[TASK] lead diselenide [Pnnm]: calculated bandgap = 1.16 eV